Computed values

- BAs (F-43m) with Te on 6.25% of the As sites (2.3×10²¹ cm⁻³), periodic array of neutral dopants, at the undoped r2SCAN lattice, site symmetry -43m: DFT (r2SCAN) (remark: not checked against measurements) average bond length around Te 2.223 Å, deviation of the tellurium position from the ideal site 0.00 Å, average first-shell distance around the replaced atom in the undoped lattice 2.072 Å
- InSb (F-43m) with Te on 1.56% of the Sb sites (2.3×10²⁰ cm⁻³), periodic array of neutral dopants, at the undoped r2SCAN+rVV10 lattice, site symmetry -43m: DFT (r2SCAN) (remark: not checked against measurements) average bond length around Te 2.936 Å, deviation of the tellurium position from the ideal site 0.00 Å, average first-shell distance around the replaced atom in the undoped lattice 2.824 Å